Simulation summary

When the reaction B-O-H* + SiH3(NiPr2) → B-O-SiH3* + HNiPr2 (next cycle's ligand exchange; following O-H* + BCl3 → O-BCl2* + HCl and then O-BCl2* + H2O → O-BCl(OH)* + HCl and then O-BCl(OH)* + H2O → O-B(OH)2* + HCl; the grafted B is bonded to one O of the surface) on low-cristobalite SiO2(101) carrying 4.9 single (Q³) SiOH groups per 100 Å² (1.63 nm² surface cell) is calculated with r²SCAN+rVV10, the ZPE contribution to Ea (from the adsorbed state) is 0.04 eV, the zero-point correction to ETS − E(separated reactants) is 0.05 eV, the zero-point correction to the adsorption energy of the unreacted molecule is 0.02 eV and the zero-point energy correction to the reaction energy (separated reactants to separated products) is 0.01 eV.